- β-Si₃N₄(0001) with NH₂ and NH coverages of 6.0 and 6.0 nm⁻², band of the antisymmetric N-H stretch of weakly hydrogen-bonded NH2 bonded to Hf and Si (the lower in wavenumber of 2 such; one mode per cell) at the reacting site after the step N-H* + N-HfCl3* → (N)2HfCl2* + HCl (earlier: HfCl4 binds at N-H and loses Cl as HCl), 1.5 nm² supercell: r2SCAN+rVV10 (remark: the product may have lower forms) mean length of the stretching bonds 1.019 Å, Cartesian force constant between the bond's two atoms (along the bond) 39.2 eV/Å², hydrogen-bond length from H to N 2.28 Å
- bare Ru(0001), band of the Ru-C stretch of C bonded to O and Ru (one mode per cell) at the reacting site after the step Ni(CO)4 → Ni(CO)3* + CO*, 1.0 nm² cell: rev-vdW-DF2 (remark: the product may have lower forms) mean length of the stretching bonds 1.895 Å
- α-cristobalite SiO2(101) with 4.9 single silanols per nm², band of the antisymmetric Ta-O stretch of OH bonded to Ta (mixed with the bend of OH bonded to Ta; one mode per cell) at the reacting site before the step Ta-O-H* + HfCl4 → Ta-O-HfCl3* + HCl (earlier: TaCl5 binds at O-H and loses Cl as HCl, then H2O replaces the grafted group's Cl with OH, releasing HCl (four times)), 1.6 nm² cell: DFT-PBEsol mean length of the stretching bonds 1.997 Å
- otherwise H-covered Si(001)-2×1, band of the antisymmetric Si-H stretch of SiH3 bonded to Si (2 modes per cell) at the reacting site after the step SiH3CH3(g) → SiH3* + CH3* (at the two atoms of one dimer (bare Si and bare Si)), 2.4 nm² cell: rev-vdW-DF2 (remark: the product may have lower forms) mean length of the stretching bonds 1.498 Å
- hydroxylated m-HfO₂(1̄11) with 2.3 terminal and 2.3 bridging OH groups per nm², band of the symmetric Si-Cl stretch of Cl bonded to Si (mixed with the Hf-O stretch of O bonded to three Hf and Si; skeletal bend at Si bonded to two Cl, two O and Si; the lower in wavenumber of 2 such; one mode per cell) at the reacting site after the step O-H* + Si2Cl6 → O-Si(SiCl3)Cl2* + HCl (SiCl3 = trichlorosilyl), 1.3 nm² supercell: DFT-PBEsol (remark: the product may have lower forms) mean length of the stretching bonds 2.057 Å
- amorphous InGaZnO4 with 6.9 OH per nm², band of the Mo-O stretch of OH bonded to Mo (mixed with the bend of OH bonded to Ga; Mo-O stretch of O bonded to Ga and Mo; one mode per cell) at the reacting site after the step O-MoO2Cl* + H2O → O-MoO2(OH)* + HCl (earlier: MoO2Cl2 binds at O-H and loses Cl as HCl), 1.2 nm² cell: rev-vdW-DF2 (remark: one small patch, and a learned potential made the glass; the product may have lower forms) mean length of the stretching bonds 1.843 Å
- clean Mo(110), band of the C-C stretch of CH bonded to two C and Mo (mixed with the bend of CH bonded to two C and Mo; bend of CH bonded to two C and two Mo; the 2nd highest in wavenumber of 3 such; 2 modes per cell) at the reacting site after the step aniline → NHPh* + H* (aniline dissociates at a bond to H), 1.1 nm² supercell: r2SCAN+rVV10 (remark: the product may have lower forms) mean length of the stretching bonds 1.445 Å, Cartesian force constant between the bond's two atoms (along the bond) 24.4 eV/Å², share of the named motion in the band 46 %